Calculated properties

r2SCAN+SOC predicts that a neutral rhodium vacancy (site 1 of 3) in tetragonal Ti4Rh5Cu [P4/mmm] (40-atom supercell) has a mean density of states in a window of roughly ±0.4 eV centred on E_F of 0.704 states/eV per atom.
r2SCAN meta-GGA gives zinc replacing cobalt in tetragonal BaCo2Ge2 [I4/mmm] (dopant: Zn, 25%) a mean density of states in a window of roughly ±0.4 eV centred on E_F of 0.584 states/eV per atom, a spin polarisation of the electronic states near the Fermi level of -10.37 %, a total spin moment per cell of 2.82 μB and a maximum local spin moment of 1.325 μB.
r2SCAN meta-GGA gives a neutral Mo vacancy in Mo2GaB [P63/mmc] (32-atom cell) a mean density of states in a window of roughly ±0.4 eV centred on E_F of 0.410 states/eV per atom.
PET-OMat-S (machine-learned potential) predicts that Y substituting for Zr in ZrPtGa [P-62c] (1 in 12) has a substitution energy E_sub of -0.17 eV.